monoclinic MoVPtSe6 [Cm, monoclinic]
functional: HSE06
theoretical bandgap energy: 0.00 eV

tetragonal Sc2Na2As2O [I4/mmm, tetragonal]
functional: PBEsol
theoretical bandgap energy: 0.00 eV